At the ωB97M-V/SMD//B3LYP-D4 level, the intermediate of OH⁻-mediated Si-O bond cleavage in Si(CH<sub>3</sub>)(OH)<sub>2</sub>-OSiH<sub>3</sub>, a cluster model of low-k organosilicate glass, in aqueous solution (no further explicit waters, etchant at 1 mol/L, associative path; at this point: adduct) shows a Wiberg bond index of the Si–O bond to the leaving group of 0.49, an IAO-derived charge of the silicon center of 1.78 e and an IAO charge on the leaving O of -1.06 e.